Simulation summary

tetragonal SnGe9Si2 in No. 115 | GFN1-xTB (tight binding) | volume: 24.5 Å³ per atom